gas-phase reaction Ti(OMe)4(SMe2) → Ti(OMe)4 + Me2S by r2SCAN-D4//PBE0-D3(BJ) (remark: not checked against measurements) -> BDE at 298 K 33.6 kJ/mol
gas-phase reaction TiF(OH)3 → Ti(OH)3 + F by r2SCAN-D4//PBE0-D3(BJ) -> BDE at 298 K 587.1 kJ/mol
gas-phase reaction Mg(iPr)2 → Mg(iPr) + iPr by CCSD(T)//PBE0-D3(BJ) (remark: not checked against measurements) -> BDE at 298 K 210.7 kJ/mol
the gas-phase reaction Rh(iPr-amd)(C2H4)2 → Rh(C2H4)2 + iPr-amd, iPr-amd: N,N'-diisopropylacetamidinato by ωB97M(2)//PBE0-D3(BJ) (remark: not checked against measurements; far from the other functionals) -> BDE at 298 K 348.6 kJ/mol
gas-phase reaction Hf(NMe2)3(OtBu) → Hf(NMe2)2(OtBu) + NMe2 by PBE0-D3(BJ) (remark: not checked against measurements) -> BDE at 298 K 372.1 kJ/mol, reaction entropy change at 298 K, 1 bar 193 J/(mol K)
gas-phase reaction Si(vinyl)(OMe)3 → Si(OMe)3 + vinyl by ωB97M(2)//PBE0-D3(BJ) (remark: not checked against measurements) -> BDE at 298 K 443.3 kJ/mol
gas-phase reaction Zr(SiMe3)Cl3 → ZrCl3 + SiMe3 by PBE0-D3(BJ) (remark: not checked against measurements) -> BDE at 298 K 227.5 kJ/mol, reaction entropy change at 298 K, 1 bar 174 J/(mol K)
gas-phase reaction LaMeCl2 → LaCl2 + Me by r2SCAN-D4//PBE0-D3(BJ) (remark: not checked against measurements) -> BDE at 298 K 256.7 kJ/mol
gas-phase reaction CoCp(CO)(NH3) → CoCp(CO) + NH3 by ωB97M(2)//PBE0-D3(BJ) (remark: this method missed its lab check; a ground state's spin is unsure) -> BDE at 298 K 49.6 kJ/mol
gas-phase reaction PH2(OSiMe3) → PH2 + OSiMe3 by r2SCAN-D4//PBE0-D3(BJ) (remark: not checked against measurements) -> BDE at 298 K 357.1 kJ/mol
gas-phase reaction BCl3(NHMe2) → BCl3 + HNMe2 by PBE0-D3(BJ) (remark: this method missed its lab check) -> BDE at 298 K 134.1 kJ/mol, reaction entropy change at 298 K, 1 bar 174 J/(mol K)
gas-phase reaction BH2Me → BH2 + Me by CCSD(T)//PBE0-D3(BJ) (remark: not checked against measurements) -> BDE at 298 K 435.4 kJ/mol